KBrCl2 (R-3m) was studied in DFT-r2SCAN, where its static k value equals 6.1.